Calculated properties

| compound | case | functional | work function [eV] |
|---|---|---|---|
| Au4InGa2 | (10-11) film, about 11 Å thick (on the ordered crystal's own axes), with Sn for the outermost Ga | r²SCAN | 4.52 |